crystal & symmetry & case & method & result & expt. \\
\hline
MnRh$_{3}$C & Pm$\bar{3}$m, #221 & - & r2SCAN meta-GGA & largest atomic magnetic moment 4.35 μ_B; magnetisation μ$_{0M}$ 1.00 T; magnitude of the spin polarization at the Fermi level 0.0 %; energy of the lowest non-ferromagnetic order relative to the ferromagnetic state 46 meV per magnetic atom & - \\
UB$_{4}$ & P4/mbm, #127 & - & r2SCAN meta-GGA & E$_{f}$ -0.56 eV/atom & formation enthalpy = -245.7 kJ/mol (298 K) \\
Au$_{2}$O(SO$_{4}$) & Cmme, #67 & - & r²SCAN+rVV10 & E$_{f}$ -0.52 eV/atom & - \\
K$_{3}$Ag$_{4}$O$_{8}$ & Cmmm, #65 & - & r2SCAN meta-GGA & calculated bandgap energy 0.00 eV & - \\
W4Co2Ni3Be3 & Amm2 & - & r2SCAN meta-GGA & modulus of rigidity 141 GPa; Young's modulus 359 GPa & - \\
ScTiN$_{2}$ & I4$_{1}$/amd, #141 & - & r2SCAN meta-GGA & total magnetic moment per atom 0.00 μB per atom & - \\
V$_{3}$Re$_{3}$Os$_{2}$B$_{4}$ & Pm, #6 & - & r2SCAN meta-GGA & cell volume per atom 11.0 A^3/atom & - \\
Rb2TiO3 & Cmcm & no spin & r2SCAN meta-GGA & cell volume per atom 20.9 A^3/atom & - \\
RbInCrSe3 & C2/m & - & r²SCAN+rVV10 & ρ 4.20 g/cm3; energy above the convex hull of competing phases 78 meV/atom; cohesion energy 3.47 eV/atom & - \\
Mn2O3(OH) & P21/m & - & r²SCAN+U & cell volume per atom 8.9 A^3/atom & - \\
Lu$_{3}$AlO$_{6}$ & R$\bar{3}$, #148 & - & r²SCANh & calculated direct band gap 6.07 eV; ρ 8.74 g/cm3; energy above the convex hull of competing phases 35 meV/atom & - \\
ZnFe(CO3)2 & R-3 & - & r²SCAN+U & E$_{f}$ -1.64 eV/atom & - \\